First-principles data

* GaB4As5 (space group I-4m2): HSE06 calculated VBM–CBM gap 1.08 eV
* CeIr₃B (space group Cm): r2SCAN calculated VBM–CBM gap 0.00 eV
* TlCdCl₃ (space group Pnma): HSE06 calculated VBM–CBM gap 3.39 eV
* Hf₃Cu₃Sn₃Sb (space group R3c): HSE06 calculated VBM–CBM gap 0.00 eV